Computed values

At the one-shot HSE06 on r2SCAN+rVV10 orbitals and geometries level, a free-standing (010) film of 5 cation layers cut from monoclinic (P21/c) HfO2 (bare) (remark: not checked against measurements; it may have no barrier to the lower form; only metastable) shows a surface energy per unit area (mean of both faces) of 1.8 J/m² and an E_rel (reference: bulk monoclinic P21/c) of 588.5 meV per cation.